DFT results

Within optB86b-vdW on r²SCAN geometries, Ti vacancy hopping in Ti (P6₃/mmc) (matrix self-diffusion) (remark: not checked against measurements) is found to have a 3D migration barrier of 0.55 eV.
Within ωB97M-V//ωB97X-D3(BJ), the gas-phase dissociative ionization e⁻ + CuCp(OH) → CuCp⁺ + OH + 2 e⁻ (remark: not checked against measurements) is found to have a thermodynamic energy threshold E_thr at 0 K of 10.34 eV.
The ruthenium vacancy at a coherent twin boundary with (10-11) as the twin plane in Ru (P6₃/mmc) was studied in RPBE on r²SCAN geometries (remark: not checked against measurements), where its E_seg at the tighter in-plane site of the fault, negative for binding equals -0.677 eV.
the gas-phase abstraction Rh(acac)3 + OH → Rh(CH3C(O)CHC(CH2)O)(acac)2 + H2O (acac: acetylacetonate) was studied in transition-state theory with Eckart tunneling on ωB97M-V//ωB97X-D3(BJ) (remark: not checked against measurements; overstated, as the saddle lies below the reactants), where its log10(k∞/cm³ molecule⁻¹ s⁻¹) at 100 °C equals -12.5, its log10(k∞/cm³ molecule⁻¹ s⁻¹) at 200 °C equals -12.6, its log10(k∞/cm³ molecule⁻¹ s⁻¹) at 300 °C equals -12.6 and its log10(k∞/cm³ molecule⁻¹ s⁻¹) at 400 °C equals -12.6.
Within optB88-vdW//rev-vdW-DF2, Ir(CH₃CH(CH₂)CH₃)F₅* → IrF₅* + CH₃CH(CH₂)CH₃* on the Al/Ir-terminated IrAl(110) surface (remark: this method puts whole depositions too far uphill; a bond is so stretched that an adsorbate may be little more than its pieces) is found to have a ΔEr (each adsorbed species calculated separately) of -0.38 eV.
Within scalar-relativistic ωB97M-V, the xenon–bismuth neutral-atom pair in isolation (ΔE = E_pair − ΣE_atom, lowest electronic state identified) (remark: not checked against measurements; lacks spin-orbit coupling, which matters here) is found to have an interaction potential at an internuclear distance of 1.2 Å of 178.6 eV, an interaction potential at an internuclear distance of 1.3 Å of 122.8 eV, an interaction potential at an internuclear distance of 1.4 Å of 85.86 eV, an interaction potential at an internuclear distance of 1.5 Å of 60.76 eV, an interaction potential at an internuclear distance of 1.6 Å of 43.28 eV and an interaction potential at an internuclear distance of 1.8 Å of 22.13 eV.
Within rev-vdW-DF2, the reaction H2O2* → 2 OH* on Rh(111) precovered with 6.0 CH3C per nm² (1.01 nm² cell) is found to have a r‡(O–O), breaking bond of 1.67 angstrom, a magnitude of the TS imaginary frequency with the slab atoms held fixed of 346 cm^-1, a transition-state net Bader charge of the adsorbate of -0.25 e and a ΔZPE‡ (forward) of -0.04 eV.
Within TASK, an O vacancy with added 2 H near the interface of amorphous HfO2 on amorphous SiO2 (0.3 Å into the amorphous HfO2 from interface 1) (remark: one site in one model; shallow levels aren't counted; the passivant doesn't stay bonded at the defect; a nearby site is lower; a lower state of another sort isn't counted) is found to have a stable charge state at the VBM of amorphous HfO₂ of 4 e and an equilibrium defect charge in the n-type limit, EF = EC of amorphous HfO₂ of -2 e.
Within CCSD(T)//ωB97X-D3(BJ), the gas-phase dissociative electron attachment e⁻ + SiH2ClBr → SiHClBr + H⁻ (remark: not checked against measurements) is found to have a thermodynamic energy threshold E_thr at 0 K of 3.15 eV.
Within r²SCAN + a Boltzmann size-effect model, CaNi2Ge2 (I4/mmm) ((110) top surface, current along [1-10], single crystal with fully diffuse surfaces) (remark: not checked against measurements; its bulk resistivity comes from a calculation that missed its lab check) is found to have a thin-film resistivity at 295 K and 5 nm thickness of 27.5 μΩ·cm, a thin-film resistivity at 295 K and 10 nm thickness of 23.4 μΩ·cm and a thin-film resistivity at 295 K and 20 nm thickness of 21.3 μΩ·cm.
Within RPBE on rescaled r²SCAN geometries, a freestanding 2.98-nm-thick (001)-oriented thin film of TiSi₂ (Fddd) (a < b < c setting, 14 atomic planes) is found to have an electronic density of states at the Fermi energy, N(EF) of 0.423 states/(eV atom).
(211) cleavage of Si (Fd-3m) (one atomic layer split between the two cleavage faces) was studied in PBEsol on rescaled r²SCAN geometries (remark: not checked against measurements; may be of another magnetic state; this cut was chosen for its relaxed work, and a flat one may break fewer bonds), where its rigid decohesion energy (sum over both surfaces, no relaxation) equals 4.15 J/m^2 and its peak cohesive stress in unrelaxed cleavage, approximated by the stress at r2SCAN's peak-stress opening equals 24.3 GPa.